{"compound": "Ta2Nb2RuCo7", "space_group": "C2/m", "system": "Zn substituting for Co (site 3 of 4), 1 in 21", "method": "r2SCAN", "remark": "doubtful", "substitutional energy [eV]": -2.86}
{"compound": "trigonal In2Se (diindium selenide)", "space_group": "P-3m1, No. 164", "system": "Cd at the In position, substituted fraction x = 1/18", "method": "r2SCAN", "substitutional energy [eV]": -0.07}
{"compound": "tetragonal Rb2TeO4 (rubidium tellurate)", "space_group": "I4/mmm, No. 139", "system": "F at the O position (next to 2 Te), substituted fraction x = 1/20", "method": "PBEsol", "substitutional energy [eV]": -1.11}
{"compound": "tetragonal Sr5Bi2O2", "space_group": "P4/mmm, No. 123", "system": "S at the O position, substituted fraction x = 1/8", "method": "r2SCAN", "remark": "doubtful", "substitutional energy [eV]": 1.67}
{"compound": "trigonal CdZn5S4Te2", "space_group": "P3m1, No. 156", "system": "Se at the Te position (site 1 of 2), substituted fraction x = 1/8", "method": "r2SCAN+rVV10", "substitutional energy [eV]": -0.82}
{"compound": "PtSSe", "system": "Cl at the Se position in a sheet, substituted fraction x = 1/12", "method": "mBEEF", "remark": "doubtful: it includes the strain energy of another functional's geometry", "substitutional energy [eV]": 1.04}
{"compound": "rhombohedral MgLaAu4Zn2", "space_group": "R-3m, No. 166", "system": "Li at the Mg position, substituted fraction x = 1/4", "method": "SevenNet-l3i5 (machine-learned potential)", "substitutional energy [eV]": -0.01}
{"compound": "cubic RhCuAl2", "space_group": "Fm-3m, No. 225", "system": "Sn at the Al position, substituted fraction x = 1/16", "method": "r2SCAN", "substitutional energy [eV]": 1.71}
{"compound": "tetragonal Ba2Mg4InGa3", "space_group": "P-4m2, No. 115", "system": "Li at the Mg position (site 2 of 3), substituted fraction x = 1/16", "method": "PET-OMAD-S (machine-learned potential)", "substitutional energy [eV]": 0.28}
{"compound": "tetragonal Ti2NiB2", "space_group": "P4/mbm, No. 127", "system": "Cu at the Ni position, substituted fraction x = 1/8", "method": "PET-OMat-S (machine-learned potential)", "substitutional energy [eV]": 0.79}
{"compound": "tetragonal lead(II) titanate", "space_group": "P4mm, No. 99", "system": "Ru at the Pb position, substituted fraction x = 1/8", "method": "r2SCAN", "substitutional energy [eV]": 3.09}
{"compound": "Y2VO5", "space_group": "C2/c", "system": "S substituting for O (site 2 of 5), 1 in 20", "method": "PBEsol", "substitutional energy [eV]": 2.84}
{"compound": "orthorhombic Y5Co2Si", "space_group": "Fmmm, No. 69", "system": "Zn at the Co position (site 1 of 2), substituted fraction x = 1/8", "method": "AM05", "remark": "doubtful: it includes the strain energy of another functional's geometry", "substitutional energy [eV]": -0.30}
{"compound": "GeAs2Te4", "space_group": "R-3m", "system": "Au substituting for Ge, 1 in 4", "method": "MACE-MPA-0 (machine-learned potential)", "remark": "doubtful: it includes the strain energy of another functional's geometry", "substitutional energy [eV]": 0.36}
{"compound": "WC-type niobium(III) nitride", "system": "Cr at the Nb position, substituted fraction x = 1/18", "method": "PBEsol", "substitutional energy [eV]": 1.86}
{"compound": "triclinic MnBiNbO5", "space_group": "P1, No. 1", "system": "Pb at the Bi position, substituted fraction x = 1/4", "method": "HSE06", "substitutional energy [eV]": 0.14}
{"compound": "trigonal Si2GeSn", "space_group": "P-3m1, No. 164", "system": "Bi at the Ge position, substituted fraction x = 1/8", "method": "PET-OMat-S (machine-learned potential)", "substitutional energy [eV]": 1.02}
{"compound": "cubic Laves phase TiCo2", "system": "Ba at the Ti position, substituted fraction x = 1/8", "method": "SevenNet-l3i5 (machine-learned potential)", "substitutional energy [eV]": 3.69}
{"compound": "stibioclaudetite (SbAsO3)", "system": "Pb at the Sb position, substituted fraction x = 1/8", "method": "LDA", "remark": "doubtful: it includes the strain energy of another functional's geometry", "substitutional energy [eV]": 1.10}
{"compound": "orthorhombic HfZr2Ti5N4", "space_group": "Pmm2, No. 25", "system": "P at the N position (next to 1 Hf and 5 Ti), substituted fraction x = 1/12", "method": "HSE06", "substitutional energy [eV]": 1.96}
{"compound": "ZrNb3CN3", "space_group": "P3m1", "system": "O substituting for N (site 1 of 3), 1 in 12", "method": "PBEsol", "substitutional energy [eV]": -1.16}
{"compound": "L12 TiPd3", "space_group": "Pm-3m", "system": "Au substituting for Ti, 1 in 8", "method": "r2SCAN", "remark": "doubtful", "substitutional energy [eV]": 1.52}
{"compound": "MgPb2S2Se", "space_group": "P3m1", "system": "Sb substituting for Se, 1 in 4", "method": "HSE06", "remark": "doubtful: it includes the strain energy of another functional's geometry", "substitutional energy [eV]": 2.70}
{"compound": "tetragonal CuIn5S4Se4", "space_group": "P-42m, No. 111", "system": "Sb at the Se position, substituted fraction x = 1/8", "method": "optB88-vdW", "remark": "doubtful: it includes the strain energy of another functional's geometry", "substitutional energy [eV]": 1.52}
{"compound": "cubic SiN2", "space_group": "Pa-3, No. 205", "system": "Au at the Si position, substituted fraction x = 1/8", "method": "MACE-MPA-0 (machine-learned potential)", "substitutional energy [eV]": 4.98}
{"compound": "monoclinic CaScAuSe3", "space_group": "P2_1/m, No. 11", "system": "In at the Ca position, substituted fraction x = 1/4", "method": "PET-OMat-S (machine-learned potential)", "substitutional energy [eV]": 3.33}
{"compound": "hexagonal Y6PtIn2", "space_group": "P-62m, No. 189", "system": "Hf at the Y position (14-fold site), substituted fraction x = 1/18", "method": "PET-OMAD-S (machine-learned potential)", "substitutional energy [eV]": 0.38}
{"compound": "tetragonal MoPd6Al", "space_group": "P4/mmm, No. 123", "system": "Ta at the Mo position, substituted fraction x = 1/4", "method": "PBEsol", "substitutional energy [eV]": -2.01}
{"compound": "Sr2Au3Ga", "space_group": "Pmm2", "system": "Al substituting for Ga, 1 in 4", "method": "PBEsol", "substitutional energy [eV]": 0.14}
{"compound": "Hf4MoC3N2", "space_group": "R-3m", "system": "O substituting for N, 1 in 6", "method": "r2SCAN", "substitutional energy [eV]": -1.53}
{"compound": "AlB2-type TaB2", "space_group": "P6/mmm", "system": "Ti substituting for Ta, 1 in 8", "method": "TPSS", "remark": "doubtful: it includes the strain energy of another functional's geometry", "substitutional energy [eV]": -1.51}
{"compound": "rhombohedral Ca3PtNi8", "space_group": "R-3m, No. 166", "system": "Sr at the Ca position (20-fold site), substituted fraction x = 1/9", "method": "PET-OMat-S (machine-learned potential)", "substitutional energy [eV]": 0.52}